| Crystal | Case | Functional | Remark | Energy at the top of the minimum-energy path relative to the unreacted neutral site and isolated HCl [eV] |
|---|---|---|---|---|
| regular silicon-oxygen bond near the interface of amorphous HfO2 on amorphous SiO2 | 1.3 Å into the amorphous SiO2 from interface 1, total charge 0, reaction: among the atoms of Si-O + HCl, a step that breaks Cl-H and forms O-H and Si-Cl | r2SCAN | one path at one site in one model; a more direct path may be much lower; more than one step, with one saddle converged; not checked against measurements | 3.17 |